Simulation summary

- rhombohedral LaAlO3 (space group R-3c), vacancy of Al next to a vacancy of O, in its lowest form at each charge: DFT-HSE06 (remark: not checked against measurements) transition level above valence band (-1/-2) 4.28 eV
- amorphous oxide with a metal composition of In:Ga:Zn = 5:1:6, O atom (bonded to 2 In and 2 Zn; 3.73 Å from the defect) at interstitial H (charge +1; as a hydroxyl; nearest metals Zn at 2.4 Å, Zn at 2.4 Å, In at 2.5 Å, Zn at 2.8 Å and In at 2.9 Å): DFT-r2SCAN (remark: not checked against measurements; a learned potential made the glass; without the cell's charged background, about 0.2 eV higher per unit of positive charge; with the core hole its sign may differ) initial-state O 1s binding-energy shift (relative to its element's mean in the defect-free film) 0.25 eV, initial-state O 1s binding-energy shift (relative to the same atom without the defect) 0.05 eV
- adsorbate-free Cu(111), surface Cu atom (bonded to 9 Cu, and to C of the adsorbate; 0.1 Å above the adsorbate-free surface's top heavy atom; one of 2 alike) beside intact adsorbed W(CO)6, surface concentration Γ = 1.14 nm⁻²: r²SCAN ΔSCF on r²SCAN+rVV10 geometries (remark: its lab check passed, but had no case like this; at best metastable, as a reacted form is lower) core-level Cu 2p3/2 binding energy (from the Fermi level, calibrated to one measured line) 933.39 eV, core-level Cu 2p3/2 binding-energy shift (relative to the substrate's own line) 0.59 eV, initial-state part of the Cu 2p3/2 shift (relative to the substrate's own line) 0.81 eV, final-state (screening) part of the Cu 2p3/2 shift (relative to the substrate's own line) -0.22 eV
- gas-phase dissociative ionization e⁻ + SnMe(NH2)2 → Sn(NH2)2 + CH3⁺ + 2 e⁻: PBE0-D3(BJ)//ωB97X-D3(BJ) (remark: not checked against measurements) thermochemical threshold energy at 0 K 10.90 eV
- Σ5 (210)[001] symmetric tilt GB in CsCl-type NiAl with S on Ni sites, solute coverage 5.45 atoms/nm²: LAK + Landauer transport (remark: the same calculation in r2SCAN missed its lab check on pure metals' clean boundaries; the solute changed the boundary's structure; may not be converged) specific resistance added to the clean boundary's 1.13 fΩ m², specific resistance 1.98 fΩ m², mean electron reflection probability 66.7 %, Landauer conductance per area 0.3369 ×10¹⁵ S/m²
- TiCl4 adsorbed on bare Cu2O(111), coverage 0.81 per nm², intact: r²SCAN+rVV10 (remark: distant slab atoms move, so it may depend on the cell's size; the surface is metastable, as it has a lower form) net Bader charge on the adsorbate -0.23 e, vacuum level shift on adsorption 0.32 eV
- gaseous AlCl(SMe), name: chloro(methanethiolato)aluminium: ωB97M-V//ωB97X-D3(BJ) Al 3s share of the orbital emptied by vertical ionization 38 %, Al 3p share of the orbital emptied by vertical ionization 28 %, S 3p share of the orbital emptied by vertical ionization 14 %, Cl 3p share of the orbital emptied by vertical ionization 10 %, share of the orbital emptied by vertical ionization that lies outside the free atoms' occupied shells 6 %, root-mean-square radius of the orbital emptied by vertical ionization 1.9 Å
- free pair of neutral zinc and technetium atoms, lowest state found, V(r)/(Z_1Z_2e²/4πε_0r): scalar-relativistic r²SCAN (remark: not checked against measurements) screening function (0.3 Å apart) 0.132, screening function (0.35 Å apart) 0.104, screening function (0.4 Å apart) 0.0822, screening function (0.45 Å apart) 0.0662, screening function (0.5 Å apart) 0.0541, screening function (0.6 Å apart) 0.0343
- Si nitride Si-N scission by HF (SiF₃-NHSi(OH)₃ cluster, aqueous phase), 3 added explicit waters, c(etchant) = 1 mol/L, along the associative path: r²SCAN-D4/SMD//B3LYP-D4 (remark: this method missed its lab check) Gibbs energy of the reactant complex relative to the separated reactants (25 °C) 15.3 kJ/mol, Gibbs energy of the first transition state relative to the separated reactants (Si-F forms and H transfer, 25 °C) 20.6 kJ/mol, Gibbs energy of the first intermediate relative to the separated reactants (adduct, 25 °C) -12.2 kJ/mol, Gibbs energy of the second transition state relative to the separated reactants (H transfer, 25 °C) -6.1 kJ/mol, Gibbs energy of the second intermediate relative to the separated reactants (adduct, 25 °C) -30.9 kJ/mol, Gibbs energy of the third transition state relative to the separated reactants (Si-O forms, 25 °C) -21.9 kJ/mol
- InGaZnO₄ (IGZO) (space group P2/m), Zn-site Al adjacent to the O self-interstitial (Al(Zn)–Oᵢ), Ga and Zn ordered in rows, charge 0, spin 1/2, about C1 symmetry, nucleus: In with 6 O at 2.16 to 2.23 Å, 3.44 Å from the atom with the most spin: DFT-HSE06 (remark: this charge is never the stable one; the isotropic part lacks core polarization) isotropic ¹¹⁵In hyperfine coupling a 2.75 MHz, axial ¹¹⁵In hyperfine coupling b (A∥ = a + 2b) 0.36 MHz
- amorphous oxide with a metal composition of In:Ga:Zn = 1:1:4, Zn atom (bonded to 4 O; 3.98 Å from the defect) at an O vacancy (charge 0; the missing O was bonded to 2 Ga and 1 Zn; nearest metals Ga at 1.4 Å, Ga at 1.6 Å, Zn at 1.7 Å, Ga at 3.1 Å and Ga at 3.5 Å): LAK on r²SCAN geometries (remark: such values missed their lab check; a learned potential made the glass) quadrupole coupling C_Q of ⁶⁷Zn 15.2 MHz
- PH₂* dissociation to PH* + H* on the IrAl(110) surface exposing both Al and Ir: optB88-vdW//rev-vdW-DF2 (remark: the same calculation in rev-vdW-DF2 missed its lab check; the saddle is mainly another motion than the bond's breaking) activation barrier from the adsorbed reactant 0.71 eV
- substrate-free alpha-Al₂O₃ film (R3̄c corundum) with (101̄0) orientation and 6 layers of cations, bare slab, Miller indices for a 4.8 × 4.8 × 13.0 Å cell: one-shot HSE06 on r²SCAN+rVV10 orbitals and geometries (remark: this method missed its lab check; the k-mesh can miss a band edge) ionisation energy (from the bulk band edge, mean of both faces) 8.87 eV
- reaction MoCp2Cl* + Al(CH3)3Cl* → Mo(CH3)Cp2Cl* + Al(CH3)2Cl* on Mo(110): harmonic transition-state theory on rev-vdW-DF2 (remark: this method missed its lab check on barriers; a pose with a barely broken bond is lower; close to its periodic image, so may depend on the cell's size; the barrier may be far too high, as the path may not begin at the reactant's lowest pose; only an estimate, as no saddle converged) log10 of the forward rate constant in s⁻¹ (200 °C, per site at unit coverages) -11.6, log10 of the forward rate constant in s⁻¹ (300 °C, per site at unit coverages) -7.6, log10 of the forward rate constant in s⁻¹ (400 °C, per site at unit coverages) -4.8
- amorphous InGaO_x (In/Ga = 1/2), O atom (bonded to 3 Ga; 3.84 Å from the defect) at interstitial H (charge -1; as a hydroxyl; nearest metals In at 2.6 Å, In at 2.8 Å, Ga at 2.9 Å, Ga at 3.0 Å and Ga at 3.4 Å): DFT-r2SCAN (remark: not checked against measurements; a learned potential made the glass; metals trap two of the electrons, and in HSE06 such forms are almost never as stable as charge +1; without the cell's charged background, about 0.2 eV higher per unit of positive charge; with the core hole its sign may differ) initial-state O 1s binding-energy shift (relative to its element's mean in the defect-free film) -0.48 eV, initial-state O 1s binding-energy shift (relative to the same atom without the defect) -0.03 eV
- w-Al₀.₆₇Sc₀.₃₃N(0001) capacitor (Al(111) electrodes, shorted, V = 0), 8 cation planes thick, ordered alloy with zigzag chains of the rarer cation, fcc Al strained to fit the film, abrupt single-domain model, with 1/3 N removed and 1/3 O added for each outermost cation at its top interface, polarized away from the top interface: RPBE on r²SCAN+rVV10 geometries (remark: not checked against measurements) out-of-plane electric field in the film (negative if it opposes the polarization) 1.3 MV/cm
- Si (silicon) (space group Fd3̄m), one-dimensional strain normal to (110), laterally clamped: DFT-r2SCAN volume change (at 18% tensile strain) 18.0 %, volume change (at 21% tensile strain) 21.0 %, volume change (at 24% tensile strain) 24.0 %, volume change (at 27% tensile strain) 27.0 %, volume change (at 30% tensile strain) 30.0 %, volume change (at 33% tensile strain) 33.0 %
- quartz (silicon dioxide) (space group P3₂21), Si-site Al adjacent to H at an interstitial site (Al(Si)–Hᵢ), charge +1, spin 1/2, about C1 symmetry, nucleus: Al with 4 O at 1.66 to 1.83 Å, part of the defect, 1.76 Å from the atom with the most spin: DFT-HSE06 (remark: HSE06, which gave the structure, may spread the hole too far; the isotropic part lacks core polarization) isotropic ²⁷Al hyperfine coupling a -33.9 MHz, axial ²⁷Al hyperfine coupling b (A∥ = a + 2b) 1.03 MHz
- SiCl₃N(CH₃)₂ adsorbed on the Si-terminated Mo₅Si₃(110) surface: RPBE//rev-vdW-DF2 (remark: the same calculation in rev-vdW-DF2 missed its lab check) adsorption energy (negative if bound) 0.32 eV, formation energy (against CH4(g), NH3(g), SiH4(g), HCl(g) and H2(g)) 0.13 eV
- SiC (silicon carbide) (space group F4̄3m), Al_Si at the C-core Lomer edge dislocation, Burgers vector 1/2⟨110⟩, line along ⟨110⟩, glide plane (001), core structure: 5/7 ring, one defect per 12.3 Å of line: DFT-r2SCAN (remark: this method missed its lab check in Si; the crystal between the cell's cores is strongly sheared) binding energy to the dislocation (positive if they attract, Fermi level 0.34 eV above the valence band) 1.22 eV, binding energy to the dislocation (positive if they attract, Fermi level 1.66 eV above the valence band) 1.22 eV
- Ti₂N (dititanium nitride) (space group P4₂/mnm), vacancy-mediated Al diffusion, substitutional on the Ti site, paired with V_Ti: HSE06 on r²SCAN geometries (remark: not checked against measurements; a hybrid on so coarse a k-mesh is unreliable in a metal; activation energies built on it missed their lab check) migration barrier (in all three dimensions) 2.51 eV
- aqueous [Cr(OH)₃(H₂O)₃] complex, octahedral, S = 3/2: B3LYP-D4/C-PCM with no outer waters O-H bond length of the most positive H 0.972 Å, zero-point energy 294.0 kJ/mol, coordination number of Cr 6
- amorphous In-Zn oxide (In:Zn = 1:2), O atom (bonded to 4 In; 3.15 Å from the defect) at interstitial H (charge +1; as a hydroxyl; nearest metals Zn at 2.4 Å, Zn at 2.6 Å, Zn at 2.6 Å, In at 2.7 Å and In at 2.8 Å): HSE06 on r²SCAN geometries (remark: such values missed their lab check; a learned potential made the glass) quadrupole coupling C_Q of ¹⁷O 5.03 MHz
- amorphous oxide with a metal composition of In:Ga:Zn = 1:3:6, In atom (bonded to 5 O at 2.11 to 2.24 Å), defect-free, melt-quenched sample 3: LAK on r²SCAN geometries (remark: such values missed their lab check, which had only other elements; a learned potential made the glass; the sign means little, as η is near 1) quadrupole coupling C_Q of ¹¹⁵In -161 MHz
- amorphous In-Ga oxide (In:Ga = 1:1), Ga atom (with a share of the trapped electrons; neighbours O at 1.90, 1.90, 2.00 and 2.16 Å; nearest metal In at 2.65 Å; 3.3 Å from the defect) at interstitial H (charge -1; as a hydroxyl; nearest metals Ga at 2.5 Å, Ga at 2.5 Å, Ga at 2.5 Å, In at 2.5 Å and Ga at 3.1 Å): r²SCAN ΔSCF (remark: not checked against measurements; a learned potential made the glass; metals trap two of the electrons, and in HSE06 such forms are almost never as stable as charge +1; includes a lasting rearrangement of the glass; without the cell's charged background, about 0.2 eV higher per unit of positive charge) core-level Ga 2p binding-energy shift (relative to its element's mean in the defect-free film) -0.35 eV
- Ge(100)-(2×1), with one SH and one H on each dimer, and every SH on the same side of the row, recoil ejection of SH from the surface, kick along the outward normal to the group SH as a whole, which has 1 S-Ge bond to the surface and whose S lies 0.23 Å below the highest atom, 1.28 nm² cell at 0 K, one trajectory after a recoil of 3.325 eV: r²SCAN molecular dynamics kinetic energy of the SH along the normal (at 13.09 fs) 2.57 eV, kinetic energy of the SH along the normal (at 26.08 fs) 1.72 eV, kinetic energy of the SH along the normal (at 45.88 fs) 0.90 eV, kinetic energy of the SH along the normal (at 70.08 fs) 0.52 eV, kinetic energy of the SH along the normal (at 103.08 fs) 0.30 eV
- shorted metal-ferroelectric-metal structure of Pca2_1 Hf₀.₅Zr₀.₅O₂(001) with W(110) as top and bottom electrodes, 8 cation planes thick, ordered alloy, bcc W strained to fit the film, single domain, polarization counted from cubic fluorite, with Si in place of all the outermost cations at its top interface, polarized toward the top interface: LDA on r²SCAN+rVV10 geometries (remark: not checked against measurements) shift of the top interface's electron barrier from the stoichiometric interface's -0.59 eV
- gas-phase dissociative ionization e⁻ + SnCl2(OtBu) → SnCl2 + OtBu⁺ (rearranged) + 2 e⁻: r²SCAN-D4//ωB97X-D3(BJ) (remark: not checked against measurements) thermochemical threshold energy at 0 K 7.38 eV
- SiH2(NEt2)2 adsorbed on bare NiSi(010), in the setting Pnma, whose b is the shortest axis, adsorbed as the whole molecule, 0.44 per square nanometre: r²SCAN+rVV10 (remark: the thin slab distorts; the surface is metastable, as it has a lower form) shortest bond from adsorbate Si to surface Ni 2.23 Å, shortest bond from adsorbate N to surface Si 1.95 Å, shortest bond from adsorbate H to surface Ni 1.58 Å, largest change in Si-N bond length on adsorption 0.199 Å, largest change in Si-H bond length on adsorption 0.196 Å, largest change in C-N bond length on adsorption 0.047 Å
- gaseous GaEtCl2, name: dichloro(ethyl)gallium: ωB97X-D3(BJ) zero-point energy 1.853 eV
- free pair of neutral chromium and lead atoms, ΔE = E_pair − ΣE_atom, lowest electronic state identified: scalar-relativistic LDA (remark: not checked against measurements; lacks spin-orbit coupling, which matters here) interaction energy (1.6 Å apart) 14.15 eV, interaction energy (1.8 Å apart) 4.672 eV, interaction energy (2 Å apart) 0.657 eV, interaction energy (2.2 Å apart) -1.021 eV, interaction energy (2.4 Å apart) -1.813 eV
- the aqueous oxidation of the Ge-H bond of Ge(SiH3)F2-H (a cluster model of SiGe) by peracetic acid, 3 further explicit waters, etchant at 1 mol/L, multistep oxidation: PBE0-D3(BJ)/SMD//B3LYP-D4 (remark: this method missed its lab check; in ωB97M-V/SMD it lies below a neighboring minimum, so is no barrier from that side) Gibbs energy of the first transition state relative to the separated reactants (Ge-O forms and H transfer, 25 °C) 27.9 kJ/mol